According to r²SCAN, Li2UBa2S5 (space group C2/m) (remark: doubtful) has a hole mass (harmonic mean over directions) of 1.825 m_e.
At the r2SCAN+D3(BJ) level, C14H10P4 (space group P-1) (remark: doubtful) shows a hole mass (harmonic mean over directions) of 1.793 m_e.
According to TM, WLiRbO4 (space group P6_3) (remark: doubtful) has a hole mass (harmonic mean over directions) of 4.853 m_e.
At the HLE17 level, ZnCaSrP2 (space group Cmc2_1) shows a hole mass (harmonic mean over directions) of 0.456 m_e.